Simulation summary

| formula | case | method | remark | net spin magnetisation per cell [Bohr magnetons] | max. atomic spin moment m_s [Bohr magnetons] |
|---|---|---|---|---|---|
| SnSb2Te4 | Bi_Sn in a sheet, +1% in-plane biaxial strain, 1 in 4 substituted | PBE+D3(BJ) | doubtful | 0.000 | 0.000 |